AgAuHf, slab cut parallel to the (110) plane, about 8 Å thick, with Cu for the outermost Ag | GGA-PBEsol | density of electronic states g(E) within roughly 0.2 eV on either side of the Fermi level 0.598 states/eV per atom
Mo$_{2}$WSi$_{6}$(0 1 0) surface (Fmmm, #69), 7.8 Å film | LDA | density of electronic states g(E) within roughly 0.2 eV on either side of the Fermi level 0.578 states/eV per atom
AgPt(0001) surface (R$\bar{3}$m, #166), 9.4 Å film | r2SCAN+SOC | density of electronic states g(E) within roughly 0.2 eV on either side of the Fermi level 0.664 states/eV per atom
Sc3Pt2 (P-3m1), (10-10) surface, 11.8 Å film | r²SCAN | density of electronic states g(E) within roughly 0.2 eV on either side of the Fermi level 0.737 states/eV per atom
Sn$_{2}$SSe$_{2}$Te(1 1 0) surface (Imm2, #44), 16.3 Å film | GGA-PBEsol | density of electronic states g(E) within roughly 0.2 eV on either side of the Fermi level 0.226 states/eV per atom
InAgBa$_{4}$(1 0 1) surface (P4/mmm, #123), 15.9 Å film | HISS | density of electronic states g(E) within roughly 0.2 eV on either side of the Fermi level 0.922 states/eV per atom
Mn3Sn2, (10-11) film, about 9 Å thick, with Si for the outermost Sn | HSE (remark: doubtful: the result may owe much to the strain of another method's geometry) | density of electronic states g(E) within roughly 0.2 eV on either side of the Fermi level 0.401 states/eV per atom | near-E$_{F}$ spin polarization -14.85 % | maximum atom-resolved spin moment 3.889 μ_B
Ga$_{2}$V$_{3}$TaC$_{2}$ (P3m1, #156) | GGA-PBEsol | density of electronic states g(E) within roughly 0.2 eV on either side of the Fermi level 0.543 states/eV per atom
AlWO$_{4}$ (Cmmm, #65) | r2SCAN+rVV10 | density of electronic states g(E) within roughly 0.2 eV on either side of the Fermi level 0.156 states/eV per atom
AuY$_{2}$Si$_{2}$(1 0 0) surface (P4/mbm, #127), 10.2 Å film | GGA-PBEsol | density of electronic states g(E) within roughly 0.2 eV on either side of the Fermi level 0.535 states/eV per atom
Ca$_{2}$Sr$_{5}$(0 1 0) surface (C2/m, #12), 8.7 Å film | r²SCAN | density of electronic states g(E) within roughly 0.2 eV on either side of the Fermi level 1.212 states/eV per atom
LiRuO3 (R3c), (11-20) surface, 5.0 Å film | MS-PBEl | density of electronic states g(E) within roughly 0.2 eV on either side of the Fermi level 0.530 states/eV per atom
TiAg2Cu3Al4 (Cm) | r²SCAN | density of electronic states g(E) within roughly 0.2 eV on either side of the Fermi level 0.487 states/eV per atom
SnAgPd$_{2}$ (Fm$\bar{3}$m, #225) | HSE12 | density of electronic states g(E) within roughly 0.2 eV on either side of the Fermi level 0.290 states/eV per atom | average Fermi velocity 12.37 10⁵ m/s
ReWSSe$_{3}$ (Pmn2$_{1}$, #31), freestanding sheet, 2 layers | rVV10 (remark: doubtful: the cells may differ in a second way, such as a distortion that only some of them made, so their differences needn't come from the stated change) | density of electronic states g(E) within roughly 0.2 eV on either side of the Fermi level 0.463 states/eV per atom
PdAu2Al6 (Immm) | SG4 | density of electronic states g(E) within roughly 0.2 eV on either side of the Fermi level 0.322 states/eV per atom